DFT results

formula; space group; functional; calculated band-gap energy [eV]
K8Sc9Zr18O18N18; Cm; r2SCAN; 0.00